Simulation summary

We ran r2SCAN meta-GGA on Ni2AuCu3 (P4/mmm, tetragonal) and found that its formation energy from the elements is 0.07 eV atom⁻¹.